Computed values

CoV3 (111) [Pm-3n], top layer 3 V, then Co / r²SCAN / vacuum work function 3.79 eV
Ga2PtSc (010) [Cmcm], top layer Sc, then 2 Ga / r²SCAN / vacuum work function 3.79 eV
Al22Mo5 (110) [Fdd2], top layer Mo (out of MoAl), then 2 Al (out of 5 Al), 2 Al (out of MoAl3), Mo (out of MoAl3), 2 Al (out of 3 Al), half a layer of Al, half a layer of Mo, 2 Al, 2 Al (out of 3 Al) and MoAl3 / r²SCAN / vacuum work function 4.24 eV
Sn3Se4 (100) [C2/m], top layer half a layer of Sn, then 2 Se / r2SCAN+rVV10 / vacuum work function 4.61 eV